First-principles data

diamond-cubic Ge in Fd-3m, interstitial Ta
functional: DD-RSH-CAM
distance from the Ta atom to its nearest neighbour, Ge (charge +2): 2.51 Å
distance from the Ta atom to its nearest neighbour, Ge (charge +1): 2.50 Å
distance from the Ta atom to its nearest neighbour, Ge (charge 0): 2.50 Å